Computed values

PdPtZn [Cm] | r²SCAN | real part of the dielectric constant at a wavelength of 633 nm -8.7 | imaginary dielectric function ε<sub>2</sub>(633 nm) 19